| crystal | space group | theory | saturation magnetisation μ_0M_s [T] | spin polarization at the Fermi level [%] |
|---|---|---|---|---|
| Ti5Pd6Al | Cmmm, orthorhombic | r2SCAN | 0.048 | 15 |